Computed values

With DFT-r2SCAN, we obtain for double perovskite LiPr2OsO6 (calculated at 300 K) a κ_L,a of 3.8 W m-1 K-1, a κ_L along b of 2.8 W m-1 K-1 and a κ_L,c of 4.1 W m-1 K-1.
With DFT-r2SCAN, we obtain for SrHf(BO3)2 (space group R-3, rhombohedral) (calculated at 600 K) a lattice thermal conductivity κ_L of 2.6 W m-1 K-1, a phonon thermal conductivity of the isotopically pure crystal of 2.6 W m-1 K-1, a κ_lat (grain size 100 nm) of 2.2 W m-1 K-1, a lattice thermal diffusivity of 0.90 mm²/s, a constant-volume heat capacity of 2.91 MJ/(m³ K) and a mode-heat-capacity-weighted average anharmonic linewidth as a percentage of frequency of 4.4.
Calculations on BaCeN2 (space group P6_3/mmc, hexagonal) (calculated at 300 K) with DFT-r2SCAN yield a κ_L,a of 2.9 W m-1 K-1, a κ_L along b of 2.9 W m-1 K-1 and a κ_L,c of 3.1 W m-1 K-1.
Calculations on BaGa4O7 (space group P63/m) (at 600 K) with DFT-r2SCAN yield a κ_L,a of 3.0 W m-1 K-1, a κ_L along b of 3.0 W m-1 K-1 and a κ_L,c of 3.0 W m-1 K-1.